First-principles data

Q: What does rSCAN give for LiAu2 (P-3m1) (+1.2% isotropic strain within the (0001) plane)?
A: The density of states within about 0.2 eV of the Fermi level is 0.240 states/eV per atom and the mean Fermi velocity is 12.53 10⁵ m/s.

Q: What does SevenNet-0 (machine-learned potential) give for NaMo3Se3 (P63/m) (-1.5% biaxial strain in the (11-20) plane, other dimensions held)?
A: The energy relative to the unstrained cell is 3.646 meV/atom and the mean in-plane stress, positive in tension is -1.837 GPa.

Task: estimate the r²SCAN result for LuRhCo (Imma) (+3% isotropic strain within the (001) plane).
Answer: density of states within about 0.2 eV of the Fermi level 0.583 states/eV per atom, spin polarisation near the Fermi level -34.94 % and largest spin moment on one atom 1.784 μB

Task: estimate the rVV10 result for Pb2SnI6 (P-3m1) (-1.5% isotropic strain within the (0001) plane).
Answer: volume 41.6 Å³/atom

Q: What does PBE give for ZnSnO3 (R32) (-3.6% isotropic strain within the (0001) plane)?
A: The volume is 11.4 Å³/atom.

Q: What does r²SCAN give for Y4Bi3Sb (Pm-3m)?
A: The volume is 31.2 Å³/atom.

Q: What does PET-OMat-S (machine-learned potential) give for SnPbSi4Ge6 (Pm) (-3% isotropic strain within the (010) plane)?
A: The energy relative to the unstrained cell is 18.93 meV/atom and the mean in-plane stress, positive in tension is -4.108 GPa.

Q: What does r²SCAN give for Cd3MnTe4 (Pmm2) (+4.5% equibiaxial strain in (001), other strain components zero)?
A: The electron effective mass is 0.12 m_e.